Calculated properties

Al2GaP2Sb in Imm2, no. 44
functional: DFT (PBEsol)
mh* (harmonic average over directions): 0.234 mₑ
VRH shear modulus G: 39.50 GPa
isotropic Young's modulus in the Voigt–Reuss–Hill (VRH) scheme: 100.3 GPa
νH: 0.270
Vickers hardness (empirical model): 5.965 GPa

BaHNaO in P4/nmm, no. 129
functional: rMGGAC
remark: doubtful
mh* (harmonic average over directions): 1.519 mₑ

YAlPAs in P3m1
functional: r2SCAN meta-GGA
mh* (harmonic average over directions): 1.464 mₑ

CaF6Pd in Fm-3m, no. 225
functional: HLE17
remark: doubtful
mh* (harmonic average over directions): 5.910 mₑ